phonons alone in r2SCAN, at 300 K gives Li₂Ca₂Cu₃Zn₁₂ (space group R3̄m) (spin-orbit: if heavy) a ρ_ph(300 K) of 15.72 uOhm cm and an electron λ_mfp (300 K, r2SCAN, any SOC correction applied) of 9.4 nm.
the Boltzmann equation for a metal (on r2SCAN's electron-phonon coupling, with PBEsol's spin-orbit correction) predicts that C11b Hf₂Cu (spin-orbit: if heavy) has a ρ_ph(300 K) of 35.65 uOhm cm, a phonon-limited resistivity at 300 K along the most conductive direction (r2SCAN, with any spin-orbit correction) of 30.73 uOhm cm, a ratio of worst-direction to best-direction resistivity in r2SCAN, after any SOC correction of 1.71, an electron λ_mfp (300 K, r2SCAN, any SOC correction applied) of 6.8 nm, a r2SCAN Drude scattering time τ of electrons at 300 K, including any SOC correction of 12.9 fs and a r2SCAN resistivity of a square wire of width 8 nm at 300 K, including any spin-orbit correction of 50.5 uOhm cm.
phonons alone in r2SCAN, at 300 K gives TcSi (space group P6̄m2) (spin-orbit: if heavy) a ρ_ph(300 K) of 16.49 uOhm cm and an electron λ_mfp (300 K, r2SCAN, any SOC correction applied) of 8.5 nm.
the Boltzmann equation for a metal (on r2SCAN's electron-phonon coupling, with PBEsol's spin-orbit correction) predicts that ScTaC₂ (space group R3̄m) (spin-orbit: if heavy) has a ρ_ph(300 K) of 21.09 uOhm cm, a phonon-limited resistivity at 300 K along the most conductive direction (r2SCAN, with any spin-orbit correction) of 20.85 uOhm cm, a ratio of worst-direction to best-direction resistivity in r2SCAN, after any SOC correction of 1.03, an electron λ_mfp (300 K, r2SCAN, any SOC correction applied) of 14.2 nm, a r2SCAN Drude scattering time τ of electrons at 300 K, including any SOC correction of 18.5 fs and a r2SCAN resistivity of a square wire of width 8 nm at 300 K, including any spin-orbit correction of 55.0 uOhm cm.